{"formula": "monoclinic Ti2In2O7", "sg": "C2/m", "xc": "r2SCAN meta-GGA", "formation energy [eV/atom]": -2.6}
{"formula": "tetragonal AlAu2Ir2Mn2", "sg": "I4/mmm", "xc": "r2SCAN meta-GGA", "formation energy [eV/atom]": -0.5}
{"formula": "rhombohedral magnesium hafnate", "sg": "R3c", "xc": "HSE06 hybrid DFT", "formation energy [eV/atom]": -3.3}
{"formula": "orthorhombic Zr3Ba8Sb4O24", "sg": "Cmmm", "xc": "r2SCAN meta-GGA", "formation energy [eV/atom]": -2.8}
{"formula": "orthorhombic LaBa2O3", "sg": "Immm", "xc": "r²SCAN+rVV10", "formation energy [eV/atom]": -2.9}
{"formula": "ZnTiMoO6", "sg": "Pbcn", "xc": "HSE06 hybrid DFT", "formation energy [eV/atom]": -2.2}
{"formula": "rhombohedral lanthana", "sg": "R-3c", "xc": "r2SCAN meta-GGA", "formation energy [eV/atom]": -3.6, "experimental value": "La2O3 (A-type hexagonal, P-3m1): formation enthalpy -1793.7 kJ/mol"}
{"formula": "tetragonal Al2Be3Si3As8", "sg": "P-4", "xc": "HSE06 hybrid DFT", "formation energy [eV/atom]": -0.3}
{"formula": "Na12V4O15(O2)", "sg": "Pm", "xc": "r2SCAN meta-GGA", "formation energy [eV/atom]": -2.2}
{"formula": "tetragonal Mo2BiNaO8", "sg": "I-4", "xc": "r²SCAN+rVV10", "formation energy [eV/atom]": -2.1}
{"formula": "BiSbO2S", "sg": "Pnma", "xc": "r²SCAN+D4", "formation energy [eV/atom]": -1.0}
{"formula": "trigonal Ti3CN", "sg": "P3_112", "xc": "r2SCAN meta-GGA", "formation energy [eV/atom]": -1.3}